Computed values

yttrium orthoaluminate perovskite, 3 GPa by PBEsol (remark: without LO-TO splitting) -> ω$_{max}$(Γ) 732 cm-1